Simulation summary

At the r2SCAN on PBEsol geometries level, site-exchange disorder in OsAl [Pm-3m] (degree of long-range order 0.00 on a scale from 0 (random) to 1 (ordered), ferromagnetic initial guess) (remark: run without spin, though such a defect may be magnetic; the lattice partly rebuilt itself on relaxing; a cell changed shape, which a film might not allow; this functional tends to overestimate metals' moments; relaxed without spin) shows an electronic density of states at the Fermi energy, N(EF) of 0.54 states/(eV atom) and a per-atom energy increase over the pristine crystal of 0.271 eV atom⁻¹.
According to r2SCAN meta-GGA, a freestanding nanowire (growth direction [100], diameter 0.81 nm) of Al3Hf [I4/mmm] (D0₂₂ structure, 12 atoms per repeat, Al9Hf3) (remark: magnetic here, unlike the bulk, perhaps spuriously; functionals differ widely on its moments; another spin state competes) has an electronic density of states at the Fermi energy, N(EF) of 0.515 states/(eV atom).
According to DFT (PBEsol), Ta24Ti36N40 in the amorphous state (formed by rapid cooling of the melt) (remark: a learned potential made the glass) has a D(EF) of 0.51 states/(eV atom).
According to DFT (PBEsol), random substitution of iridium by magnesium in Ir [Fm-3m] (c = 12.0/100 per lattice site) has an electronic density of states at the Fermi energy, N(EF) of 0.86 states/(eV atom).
At the DFT (PBEsol) level, Mo45Si30C25 in the amorphous state (formed by rapid cooling of the melt) (remark: some light atoms bonded to each other; a learned potential made the glass) shows a D(EF) of 0.48 states/(eV atom).
At the DFT (PBEsol) level, a freestanding nanowire (growth direction [110], diameter 0.87 nm) of Ni [Fm-3m] (periodic cell containing 14 atoms) shows an electronic density of states at the Fermi energy, N(EF) of 2.03 states/(eV atom).
According to r2SCAN meta-GGA, a freestanding 1.13-nm-thick (11-20)-oriented thin film of MoP [P-6m2] (slab of 7 atomic layers, ordered N adlayer (5.6 atoms/nm²) on the top surface) (remark: magnetic here, unlike the bulk, perhaps spuriously; functionals differ widely on its moments) has a DOS at EF per conductor atom of 0.517 states/(eV atom).
At the LDA on PBEsol geometries level, random substitution of copper by sulfur in Cu [Fm-3m] (c = 5.8/100 per lattice site) shows an electronic density of states at the Fermi energy, N(EF) of 0.28 states/(eV atom).
At the r2SCAN meta-GGA level, a freestanding 1.41-nm-thick (100)-oriented thin film of Mo3Si [Pm-3n] (11 atomic planes, Mo/Si termination top and bottom) shows an electronic density of states at the Fermi energy, N(EF) of 0.653 states/(eV atom).
At the r2SCAN on PBEsol geometries level, a random distribution of aluminum vacancies in YAl [Cmcm] (c = 6.2/100 per lattice site, or 12% relative to Al sites only) (remark: even the perfect host changes shape in PBEsol, so it may not keep this structure; many defects may have changed form on relaxing; a cell changed shape, which a film might not allow; not fully relaxed) shows an electronic density of states at the Fermi energy, N(EF) of 0.85 states/(eV atom).
According to LDA on PBEsol geometries, random substitution of aluminum by chlorine in CuAl2 [I4/mcm] (c = 6.2/100 per lattice site, or 9% relative to Al sites only) (remark: the lattice partly rebuilt itself on relaxing) has an electronic density of states at the Fermi energy, N(EF) of 0.31 states/(eV atom).
At the RPBE on rescaled r2SCAN geometries level, a free-standing 0.78 nm diameter [110] nanowire of W2N [I41/amd] (24 atoms per repeat, as W16N8) (remark: partly reconstructed from the ideal cut; functionals differ widely on its moments; its moments gain little, and may vanish with more k-points) shows an electronic density of states at the Fermi energy, N(EF) of 0.428 states/(eV atom).
At the DFT (PBEsol) level, random substitution of molybdenum by iodine in Mo [Im-3m] (c = 6.0/100 per lattice site) shows an electronic density of states at the Fermi energy, N(EF) of 0.65 states/(eV atom).
According to DFT (PBEsol), site-exchange disorder in Ru2Al3 [I4/mmm] (degree of long-range order 0.75 on a scale from 0 (random) to 1 (ordered), ferromagnetic initial guess) (remark: relaxed without spin) has an electronic density of states at the Fermi energy, N(EF) of 0.41 states/(eV atom) and a per-atom energy increase over the pristine crystal of 0.178 eV atom⁻¹.
At the PBEsol + non-self-consistent spin-orbit coupling on rescaled r2SCAN geometries level, a freestanding 1.13-nm-thick (10-11)-oriented thin film of NbSi2 [P6222] (29 atomic planes, both surfaces truncated at the Si plane 0.67 Å above the next Si plane) (remark: partly reconstructed from the ideal cut) shows an electronic density of states at the Fermi energy, N(EF) of 0.347 states/(eV atom).
At the r2SCAN meta-GGA level, a freestanding 0.71-nm-thick (0001)-oriented thin film of WC [P-6m2] (5 atomic layers thick, W-terminated top and bottom, top side covered with 6.8 ordered N adatoms per nm²) shows a DOS at EF per conductor atom of 0.329 states/(eV atom).